Pb$_{2}$Zn$_{2}$SSe$_{3}$ (space group R3m) was studied in PBEsol, where its heat of formation equals -0.5 eV/atom.